DFT results

At the r²SCAN with HSE06's shift level, amorphous 72ZrO2-28TiO2 (mol%) (remark: a learned potential made the glass) shows a calculated E_Tauc of 4.35 eV and a refractive index n at λ = 633 nm of 2.259.

According to r²SCAN with HSE06's shift, amorphous Si52Al48 oxynitride with 30% N (remark: a learned potential made the glass) has a calculated E_Tauc of 5.25 eV and a refractive index n at λ = 633 nm of 1.741.

At the r2SCAN meta-GGA level, Ni72Y18W10 glass (remark: a learned potential made the glass) shows a material density of 8.965 g/cm3, a CN_avg of 11.7, a mean bond length of 2.682 Å and a formation energy per atom of -0.0973 eV atom⁻¹.

According to r2SCAN meta-GGA, amorphous Ti85W8Zr7 oxide (remark: a learned potential made the glass) has a static dielectric constant ε0 of 29.4.

At the r²SCAN+rVV10 level, amorphous 51ZrO2-32TiO2-17BaO (mol%) (remark: a learned potential made the glass) shows a material density of 4.905 g/cm3, an E of 95.5 GPa, an average cation coordination of 6.33, a mean bond length of 2.235 Å and a formation energy per atom of -3.52 eV atom⁻¹.

According to r²SCAN+D3, amorphous Si18S82 (remark: a learned potential made the glass) has a formation energy per atom of -0.312 eV atom⁻¹.

At the r²SCAN with HSE06's shift level, amorphous Si55Al36Zr9 oxide (remark: a learned potential made the glass) shows a calculated E_Tauc of 5.80 eV and a refractive index n at λ = 633 nm of 1.583.

At the r2SCAN meta-GGA level, amorphous 37La2O3-63ZrO2 (mol%) (remark: a learned potential made the glass) shows a static dielectric constant ε0 of 26.1.

According to r²SCAN with HSE06's shift, amorphous B0.37Si0.32Y0.31O0.664N0.664 (remark: a learned potential made the glass) has a calculated E_Tauc of 4.54 eV and a refractive index n at λ = 633 nm of 1.926.

According to r2SCAN meta-GGA, Ca70Zr20Fe10 glass (remark: a learned potential made the glass) has a material density of 2.385 g/cm3, a CN_avg of 12.2, a mean bond length of 3.660 Å and a formation energy per atom of 0.175 eV atom⁻¹.

At the r²SCAN with HSE06's shift level, amorphous 67.5SiO2-22.5B2O3-9.9P2O5 (mol%) (remark: a learned potential made the glass) shows a calculated E_Tauc of 7.95 eV and a refractive index n at λ = 633 nm of 1.488.

According to r2SCAN meta-GGA, amorphous 50ZrO2-39PbO-11TiO2 (mol%) (remark: a learned potential made the glass) has a static dielectric constant ε0 of 25.3.

At the r²SCAN with HSE06's shift level, amorphous 24Ga2O3-44.2ZnO-26WO3-5.8In2O3 (mol%) (remark: a learned potential made the glass) shows a refractive index n at λ = 633 nm of 1.942.

According to r²SCAN+rVV10, amorphous B60C35H5 (ρ = 2.360 g/cm³) (remark: a learned potential made the glass) has an E of 304 GPa, a CN_avg of 4.49, a mean bond length of 1.667 Å, a formation energy per atom of 0.317 eV atom⁻¹ and a pressure of 0.45 GPa.

According to r²SCAN with HSE06's shift, amorphous Si48B27Li25 oxide (remark: a learned potential made the glass) has a calculated E_Tauc of 7.19 eV and a refractive index n at λ = 633 nm of 1.497.

At the r²SCAN+rVV10 level, amorphous Si8B35C57 (ρ = 2.946 g/cm³) (remark: a learned potential made the glass) shows an E of 444 GPa, a mean bond length of 1.652 Å, a formation energy per atom of 0.435 eV atom⁻¹ and a pressure of 15 GPa.

At the r2SCAN meta-GGA level, Co89Hf11 glass (remark: a learned potential made the glass) shows a material density of 9.996 g/cm3, a CN_avg of 12.6, a mean bond length of 2.578 Å and a formation energy per atom of 0.00298 eV atom⁻¹.

According to r²SCAN+rVV10, amorphous Sb41As20Te39 (remark: a learned potential made the glass) has a material density of 5.823 g/cm3, an E of 22.8 GPa, a CN_avg of 2.77, a mean bond length of 2.806 Å and a formation energy per atom of 0.0535 eV atom⁻¹.

At the r2SCAN meta-GGA level, Co67B23Si10 glass (remark: a learned potential made the glass) shows a material density of 7.763 g/cm3, a CN_avg of 11.9, a mean bond length of 2.386 Å and a formation energy per atom of -0.0539 eV atom⁻¹.

According to r²SCAN+rVV10, amorphous Hf0.7Al0.25Si0.05O0.75N0.75 (remark: a learned potential made the glass) has a material density of 8.281 g/cm3, an E of 162 GPa, an average cation coordination of 5.34, a mean bond length of 2.064 Å and a formation energy per atom of -2.53 eV atom⁻¹.

At the r2SCAN meta-GGA level, amorphous Si0.74B0.26O0.955N0.61 (remark: a learned potential made the glass) shows a static dielectric constant ε0 of 5.34.

At the r2SCAN meta-GGA level, amorphous 91.3SiO2-8.7Al2O3 (mol%) (remark: a learned potential made the glass) shows a static dielectric constant ε0 of 4.29.

At the r²SCAN with HSE06's shift level, amorphous 90.7ZrO2-9.3Nb2O5 (mol%) (remark: a learned potential made the glass) shows a calculated E_Tauc of 4.38 eV and a refractive index n at λ = 633 nm of 2.210.

According to r2SCAN meta-GGA, amorphous Al55B26Si19 oxynitride with 5% N (remark: a learned potential made the glass) has a static dielectric constant ε0 of 6.45.